| crystal | space group | system | functional | remark | result |
|---|---|---|---|---|---|
| reaction Ru(C<sub>2</sub>H<sub>5</sub>)Cl(CO)<sub>3</sub>* + H* → RuCl(CO)<sub>3</sub>* + C<sub>2</sub>H<sub>6</sub>* on Al-terminated RuAl(100) | - | - | r²SCAN+rVV10//rev-vdW-DF2 | the same calculation in rev-vdW-DF2 missed its lab check; a much lower path may exist | activation barrier from the separately adsorbed reactants 1.64 eV |
| InGaZnO<sub>4</sub> (amorphous, low density, 5.24 g/cm³) | - | O atom (bonded to 2 In, 1 Ga and 1 Zn; 3.29 Å from the defect) at an O vacancy holding one H (charge +1; as H on metal; the missing O was bonded to 1 In, 1 Ga and 1 Zn; nearest metals Zn at 1.9 Å, In at 2.2 Å, Zn at 2.7 Å, Ga at 2.9 Å and In at 3.2 Å) | r²SCAN | such values missed their lab check; a learned potential made the glass | quadrupole coupling C_Q of ¹⁷O -2.72 MHz; field-gradient asymmetry η 0.59 |
| (110)-oriented silicon with hydrogen surface termination outside the reaction site | - | band of the Ge-Si stretch of SiH bonded to two Cl and Ge (mixed with the skeletal bend at SiH bonded to two Cl and Ge; one mode per cell) at the reacting site after the step SiH2Cl2(g) → SiHCl2* + H* (at two bonded surface atoms (bare Ge and bare Ge)), simulation cell of 1.3 nm² | rev-vdW-DF2 | the product may have lower forms | mean length of the stretching bonds 2.415 Å |
| alpha-quartz SiO2 | P3221 | Mg on Si's site next to N on O's site, charge -1, spin 1, about C1 symmetry, nucleus: Si with 3 O at 1.60 Å and 1 N at 1.76 Å, 1.76 Å from the atom with the most spin | DD-PBE0 on HSE06 geometries | the isotropic part lacks core polarization | isotropic ²⁹Si hyperfine coupling a 35.4 MHz; axial ²⁹Si hyperfine coupling b (A∥ = a + 2b) -0.70 MHz |
| Al<sub>2</sub>O<sub>3</sub> (amorphous, bare surface) | - | tetrakis(ethylmethylamido)hafnium adsorbed, supercell area of 1.11 nm² | rev-vdW-DF2//r²SCAN+rVV10 | this method missed its lab check on desorption; crowded by its periodic images; includes a rearrangement of the surface; one patch of a glass that a learned potential made | molecular adsorption energy (negative if bound) -4.11 eV |
| tantalum trialuminide | I4/mmm | D022 structure, in tension along [001], other stresses relaxed | r²SCAN | - | distance between the Ta-Al neighbours that the load stretches most (at 12.5% tensile strain) 3.049 Å; distance between the Ta-Al neighbours that the load stretches most (at 15% tensile strain) 3.089 Å |
| rearranged CoHCl<sub>2</sub>⁺ → CoCl<sub>2</sub> + H⁺ (gas phase) | - | - | ωB97M-V//ωB97X-D3(BJ) | not checked against measurements | dissociation energy at 0 K 6.45 eV |
| gas-phase dissociation SnH2(thf)⁺ (in loosely held pieces) → SnH(thf) + H⁺ | - | thf: tetrahydrofuran | ωB97M-V//ωB97X-D3(BJ) | not checked against measurements | dissociation energy at 0 K 9.54 eV |
| cubic diamond (carbon) | - | substitutional vanadium impurity, q = -1, 2 unpaired spins | HSE06 (partly with r²SCAN force constants) + T-matrix | not checked against measurements; leaves out scattering by the defect's spin or reorientation; from a small supercell, whose images affect the defect strongly | resonant phonon-scattering frequency 6.9 THz |
| O vacancy in the vicinity of the a-InGa<sub>3</sub>Zn<sub>2</sub>O<sub>8</sub>/a-HfO<sub>2</sub> interface | - | 6.3 Å into the amorphous InGa3Zn2O8 from interface 1, total charge +1, reaction: H in the O vacancy → the vacancy + H on a nearby anion | HSE | one path at one site in one model; not checked against measurements | forward barrier 1.13 eV |
| Si(001)-(2×1)-Cl surface | - | reaction AsH3(g) + Cl* → AsH2* + HCl(g) (exchange with a surface group; the two bonds swap partners) at a surface Ge atom next to Ge, surface supercell of 2.36 nm² | rev-vdW-DF2//r²SCAN+rVV10 | not checked against measurements | activation barrier (from the adsorbed state) 0.79 eV; transition-state energy (relative to the separated reactants) 0.67 eV; reverse barrier (from the adsorbed products) 0.51 eV |
| a-InGaZnO (In:Ga:Zn = 2:2:1) | - | O atom (bonded to 2 In and 1 Ga at 1.91 to 2.11 Å), defect-free, melt-quenched sample 6 | r²SCAN | such values missed their lab check; a learned potential made the glass | quadrupole coupling C_Q of ¹⁷O 5.19 MHz; field-gradient asymmetry η 0.52 |
| β-Si<sub>3</sub>N<sub>4</sub>(0001) with 6.0 OH/nm² and 6.0 NH/nm² | - | reaction O-H* + Hf(NO3)4 → O-Hf(NO3)3* + HNO3, lateral cell area 1.50 nm², under 10 Pa of gas | transition-state theory on HSE06-D3(BJ)//r²SCAN+rVV10 | r2SCAN+rVV10 missed its lab check on sticking probabilities; includes a surface proton's move; the slab has a lower form | Arrhenius activation energy of the reaction from the adsorbed state (250 °C) 0.99 eV; log10 of the rate constant of the reaction from the adsorbed state in s⁻¹ (250 °C) 2.6 |
| carborundum | P6<sub>3</sub>mc | Ti_Si at a triple Shockley stacking fault (3SSF) of type (5,3) on (0001), polytype 4H, Zhdanov numbers along the outward normal of the Si face, net charge 0 | r²SCAN (VASP) | - | relaxation volume (far from the fault) 5.3 Å³ |
| O vacancy in the near-interface region of crystalline monoclinic HfO<sub>2</sub>(001) on amorphous SiO<sub>2</sub> | - | at a depth of 1.9 Å in amorphous SiO<sub>2</sub> from interface 2, 2-fold coordinated by Si | TASK | one site in one model; shallow levels aren't counted; a nearby site is lower; a lower state of another sort isn't counted | stable charge with the Fermi level at the VBM of monoclinic HfO2 2 e; stable charge with the Fermi level at the CBM of monoclinic HfO2 0.00 e |
| fcc Rh(111) with one adsorbed O atom per cell | - | 100 Å² surface cell | r²SCAN | - | mean Rh-O bond length between added atoms and the substrate 1.98 Å |